First-principles data

Compound, Theory, "Near-Fermi-level density of states (DOS, window half-width ≈ 0.2 eV) [states/eV per atom]"
WC-type NNb, LDA (VWN), 0.121